First-principles data

CuSiF6·4H2O [P21/c]; r2SCAN+rVV10; elastic modulus c44 6.6 GPa; elastic modulus c55 25.4 GPa; elastic modulus c66 11.1 GPa; elastic modulus c15 -7.0 GPa; elastic modulus c25 0.0 GPa; elastic modulus c35 13.4 GPa
La2AuO4 [I4/mmm]; r2SCAN; unscreened free-carrier plasma energy ħω_p 3.91 eV; smallest principal value of unscreened ħω_p 0.02 eV; lowest plasmon energy 2.00 eV; interband absorption edge 3.01 eV; transparency window width above the plasmon energy 1.01 eV; solar-weighted absorptance of an optically thick sample 57 %
K2Zn3RhF12 [C2/m]; r2SCAN; NN Rh–F separation 1.91 angstrom; NN Zn–F separation 1.95 angstrom; NN K–F separation 2.69 angstrom
HfCoAl [P-62m]; r2SCAN; unscreened free-carrier plasma energy ħω_p 2.62 eV; smallest principal value of unscreened ħω_p 2.14 eV; lowest plasmon energy 17.58 eV; solar-weighted absorptance of an optically thick sample 46 %; luminous transmittance T_lum for a 10 nm thin film 15 %; hyperbolic window width 0.00 eV
Ca2MgPd2 [Immm]; r2SCAN; imaginary part of the interband dielectric function at 0.5 eV 52; imaginary part of the interband dielectric function at 0.75 eV 35; imaginary part of the interband dielectric function at 1 eV 21; imaginary part of the interband dielectric function at 1.25 eV 14; imaginary part of the interband dielectric function at 1.5 eV 11; imaginary part of the interband dielectric function at 2 eV 7.9
Sr4CaB3N6 [Im-3m]; r2SCAN; real dielectric function ε_1(633 nm) 2.5; ε_2 at 633 nm 0.32
Zr2Mo3Ir [P63/mmc]; r2SCAN; ⟨V_Bader⟩(Zr) 14.3 Å³; ⟨V_Bader⟩(Mo) 18.2 Å³; ⟨V_Bader⟩(Ir) 23.3 Å³
Ba2CoTiO6 [C2/m]; r2SCAN+U; number of 5p electrons per barium atom in filled states 5.9; Ba 5p-band center vs. VBM (occupied states) -10.49 eV; number of 3d electrons per cobalt atom in filled states 6.8; Co 3d-band center vs. VBM (occupied states) -4.72 eV; number of 3d electrons per titanium atom in filled states 2.0; Ti 3d-band center vs. VBM (occupied states) -2.81 eV
Mn3Ni4Ga [I4/mmm]; r2SCAN; relative change in magnetic moment per unit volumetric strain, (dM/M)/(dV/V) 0.51; inverse volume compressibility 155 GPa
Au2InSn [Pmmn]; r2SCAN; unscreened free-carrier plasma energy ħω_p 6.36 eV; smallest principal value of unscreened ħω_p 5.83 eV; lowest plasmon energy 10.01 eV; plasmonic quality factor −ε_1/ε_2 at 633 nm 0.88; solar-weighted absorptance of an optically thick sample 23 %; luminous transmittance T_lum for a 10 nm thin film 17 %
TaNb6In [Pm-3]; r2SCAN; modulus of rigidity (G) 70.0 GPa; elastic modulus 185 GPa; Poisson's ratio 0.32; calculated density 9.57 g/cm3; inverse volume compressibility 174 GPa; universal elastic anisotropy (A_U) 0.04
BaHf2O5 [C2/m]; r2SCAN; inverse volume compressibility 126 GPa